Simulation summary

According to r2SCAN+rVV10, Pb(110) [Fm$\bar{3}$m] on a HfO$_2$(10$\bar{1}$) [P2$_1$/c] substrate (remark: this method failed a lab check: work of separation) has a work of interfacial separation of 0.672 J/m².

At the r2SCAN+rVV10 level, CuBr(100) [F$\bar{4}$3m] on a ZnAs$_2$(100) [P2$_1$/c] substrate shows a work of interfacial separation of 0.541 J/m², a shortest nearest-neighbour distance across the interface of 2.31 Å and an interface dipole potential step ΔV of 0.733 eV.

At the r2SCAN+rVV10 level, TiSe$_2$(0001) [P$\bar{3}$m1] on a LaPd$_3$(111) [Pm$\bar{3}$m] substrate shows a work of interfacial separation of 1.61 J/m², a shortest nearest-neighbour distance across the interface of 2.66 Å and a contact potential difference of 1.71 eV.

According to r2SCAN+rVV10, LiI(100) [Fm$\bar{3}$m] on a ZnIn$_2$Se$_4$(100) [I$\bar{4}$] substrate has a work of interfacial separation of 0.184 J/m², a shortest nearest-neighbour distance across the interface of 2.84 Å and an interface dipole potential step ΔV of 0.253 eV.

At the r2SCAN+rVV10 level, BaSnF6(11-20) (R-3) covered by TiSi2(010) (Cmcm) (remark: this method failed a lab check: work of separation) shows a work of interfacial separation of 1.61 J/m².

According to r2SCAN+rVV10, Rb$_2$SnCl$_6$(100) [Fm$\bar{3}$m] on a Rb$_2$TeCl$_6$(100) [Fm$\bar{3}$m] substrate, fit 3 has a work of interfacial separation of 0.539 J/m², a shortest nearest-neighbour distance across the interface of 3.54 Å and an interface dipole potential step ΔV of -0.123 eV.

At the r2SCAN+rVV10 level, RbBr(100) [Fm$\bar{3}$m] on a Cs$_2$O(0001) [R$\bar{3}$m] substrate shows a work of interfacial separation of 0.170 J/m², a shortest nearest-neighbour distance across the interface of 3.92 Å and an interface dipole potential step ΔV of -0.0154 eV.

At the r2SCAN+rVV10 level, BN(0001) [P6$_3$/mmc] on a CaTe(100) [Fm$\bar{3}$m] substrate shows a work of interfacial separation of 0.285 J/m², a shortest nearest-neighbour distance across the interface of 3.76 Å and an interface dipole potential step ΔV of -0.234 eV.

According to r2SCAN+rVV10, Pnma SrIn2O4(100) on P63/mmc MoS2(0001) has a work of interfacial separation of 0.420 J/m², a shortest nearest-neighbour distance across the interface of 3.16 Å and an interface dipole potential step ΔV of -0.422 eV.

According to r2SCAN+rVV10, HfRu(110) [Pm$\bar{3}$m] on a SnO$_2$(100) [P4$_2$/mnm] substrate (remark: this method failed a lab check: work of separation) has a work of interfacial separation of 4.71 J/m².

At the r2SCAN+rVV10 level, WC(10$\bar{1}$1) [P$\bar{6}$m2] on a PtSn(10$\bar{1}$0) [P6$_3$/mmc] substrate shows a work of interfacial separation of 2.33 J/m², a shortest nearest-neighbour distance across the interface of 2.25 Å and a contact potential difference of -0.289 eV.

According to r2SCAN+rVV10, a Pt(001) coating on BaO(001) (remark: this method failed a lab check: a work of adhesion's change between two substrates) has a work of separation (WoS) of 1.53 J/m², an effective work of adhesion min(W$_{sep}$, 2γ_metal) of 1.53 J/m² and a contact angle (CA) of 113 °.

At the r2SCAN+rVV10 level, P-3m1 MgCl2(0001) on Pnma Bi2S3(100) shows a work of interfacial separation of 0.153 J/m², a shortest nearest-neighbour distance across the interface of 3.27 Å and an interface dipole potential step ΔV of -0.0429 eV.

At the r2SCAN+rVV10 level, TiN(100) [Fm$\bar{3}$m] on a HfN(100) [Fm$\bar{3}$m] substrate shows a work of interfacial separation of 1.35 J/m², a shortest nearest-neighbour distance across the interface of 2.34 Å and a contact potential difference of 0.658 eV.

According to r2SCAN+rVV10, Pt(110) [Fm$\bar{3}$m] on a PrHg(110) [Pm$\bar{3}$m] substrate, fit 2 has a work of interfacial separation of 4.51 J/m², a shortest nearest-neighbour distance across the interface of 2.77 Å and a contact potential difference of 2.12 eV.

At the r2SCAN+rVV10 level, BaF$_2$(110) [Fm$\bar{3}$m] on a CsBr(110) [Pm$\bar{3}$m] substrate shows a work of interfacial separation of 0.568 J/m², a shortest nearest-neighbour distance across the interface of 3.11 Å and an interface dipole potential step ΔV of -0.647 eV.